{"formula": "AuCo4Ti5", "sg": "P4/mmm, tetragonal", "case": "197Au Mössbauer parameters", "xc": "DFT (r2SCAN)", "quadrupole splitting (QS) at the Au site [mm/s]": -1.40, "EFG tensor eigenvalue V_zz for Au [×10²¹ V/m²]": -13.2, "EFG asymmetry parameter η at the Au site": 0.00}
{"formula": "Ir4CoCr3", "sg": "I4/mmm, tetragonal", "case": "193Ir Mössbauer parameters", "xc": "DFT (r2SCAN)", "quadrupole splitting (QS) at the Ir site [mm/s]": 1.43, "EFG tensor eigenvalue V_zz for Ir [×10²¹ V/m²]": 9.29, "EFG asymmetry parameter η at the Ir site": 0.01}
{"formula": "BaAuScTe3", "sg": "Pnma", "case": "197Au Mössbauer spectrum", "xc": "r2SCAN+rVV10", "quadrupole splitting (QS) at the Au site [mm/s]": 0.32, "EFG tensor eigenvalue V_zz for Au [×10²¹ V/m²]": 2.76, "EFG asymmetry parameter η at the Au site": 0.71}
{"formula": "AuAg2FrS2", "sg": "C2/m, monoclinic", "case": "197Au Mössbauer parameters", "xc": "r2SCAN+rVV10", "quadrupole splitting (QS) at the Au site [mm/s]": -5.33, "EFG tensor eigenvalue V_zz for Au [×10²¹ V/m²]": -50.2, "EFG asymmetry parameter η at the Au site": 0.07}
{"formula": "Ir2PdZn4", "sg": "I4/mmm", "case": "193Ir Mössbauer spectrum", "xc": "DFT (r2SCAN)", "quadrupole splitting (QS) at the Ir site [mm/s]": -3.03, "EFG tensor eigenvalue V_zz for Ir [×10²¹ V/m²]": -18.9, "EFG asymmetry parameter η at the Ir site": 0.50}
{"formula": "ZnAuAg", "sg": "P-6m2, hexagonal", "case": "197Au Mössbauer parameters", "xc": "DFT (r2SCAN)", "quadrupole splitting (QS) at the Au site [mm/s]": -0.42, "EFG tensor eigenvalue V_zz for Au [×10²¹ V/m²]": -3.99, "EFG asymmetry parameter η at the Au site": 0.00}
{"formula": "Au2Pd9Fe", "sg": "P4/mmm, tetragonal", "case": "197Au Mössbauer parameters", "xc": "DFT (r2SCAN)", "quadrupole splitting (QS) at the Au site [mm/s]": 0.18, "EFG tensor eigenvalue V_zz for Au [×10²¹ V/m²]": 1.69, "EFG asymmetry parameter η at the Au site": 0.00}
{"formula": "InIr2Nb2", "sg": "P4/mbm, tetragonal", "case": "193Ir Mössbauer parameters", "xc": "DFT (r2SCAN)", "quadrupole splitting (QS) at the Ir site [mm/s]": -1.74, "EFG tensor eigenvalue V_zz for Ir [×10²¹ V/m²]": -10.3, "EFG asymmetry parameter η at the Ir site": 0.76}
{"formula": "Ga2Zn2Au2Ca", "sg": "R-3m, rhombohedral", "case": "197Au Mössbauer parameters", "xc": "DFT (r2SCAN)", "quadrupole splitting (QS) at the Au site [mm/s]": 1.14, "EFG tensor eigenvalue V_zz for Au [×10²¹ V/m²]": 10.7, "EFG asymmetry parameter η at the Au site": 0.00}
{"formula": "In3AuCa", "sg": "P21/m, monoclinic", "case": "197Au Mössbauer parameters", "xc": "DFT (r2SCAN)", "quadrupole splitting (QS) at the Au site [mm/s]": -1.49, "EFG tensor eigenvalue V_zz for Au [×10²¹ V/m²]": -12.9, "EFG asymmetry parameter η at the Au site": 0.75}
{"formula": "Zn4AuMn", "sg": "P6/mmm, hexagonal", "case": "197Au Mössbauer parameters", "xc": "DFT (r2SCAN)", "quadrupole splitting (QS) at the Au site [mm/s]": -1.09, "EFG tensor eigenvalue V_zz for Au [×10²¹ V/m²]": -10.2, "EFG asymmetry parameter η at the Au site": 0.00}
{"formula": "AlZn2IrLa", "sg": "Imm2, orthorhombic", "case": "193Ir Mössbauer parameters", "xc": "DFT (r2SCAN)", "quadrupole splitting (QS) at the Ir site [mm/s]": -1.94, "EFG tensor eigenvalue V_zz for Ir [×10²¹ V/m²]": -11.7, "EFG asymmetry parameter η at the Ir site": 0.65}
{"formula": "Ga5Au2Ba", "sg": "Immm, orthorhombic", "case": "197Au Mössbauer parameters", "xc": "DFT (r2SCAN)", "quadrupole splitting (QS) at the Au site [mm/s]": 0.84, "EFG tensor eigenvalue V_zz for Au [×10²¹ V/m²]": 7.86, "EFG asymmetry parameter η at the Au site": 0.19}
{"formula": "Zr2MnAu", "sg": "P4/mmm", "case": "197Au Mössbauer spectrum", "xc": "DFT (r2SCAN)", "quadrupole splitting (QS) at the Au site [mm/s]": -2.39, "EFG tensor eigenvalue V_zz for Au [×10²¹ V/m²]": -22.5, "EFG asymmetry parameter η at the Au site": 0.00}
{"formula": "AuPd5Mn2", "sg": "Pbam, orthorhombic", "case": "197Au Mössbauer parameters", "xc": "DFT (r2SCAN)", "quadrupole splitting (QS) at the Au site [mm/s]": -0.88, "EFG tensor eigenvalue V_zz for Au [×10²¹ V/m²]": -8.20, "EFG asymmetry parameter η at the Au site": 0.20}
{"formula": "ZnAuRhTa", "sg": "P4mm, tetragonal", "case": "197Au Mössbauer parameters", "xc": "DFT (r2SCAN)", "quadrupole splitting (QS) at the Au site [mm/s]": -0.91, "EFG tensor eigenvalue V_zz for Au [×10²¹ V/m²]": -8.57, "EFG asymmetry parameter η at the Au site": 0.00}